Computed values

Crystal; Method; Length of the newly formed Mo–O bond in the first product [Å]; Mayer bond order of the new Mo-O bond in the first product; q_Hirshfeld(Mo) in product 1 [e]; Length of the hydrogen–hydrogen bond formed in the second reaction product [Å]; Order of the new H–H bond in the second reaction product from Mayer analysis
gas-phase protolysis MoH2Cp2 + CH3CH2OH → MoH(CH3CH2O)Cp2 + H2; ωB97X-D3(BJ); 2.03; 0.75; 0.49; 0.76; 1.00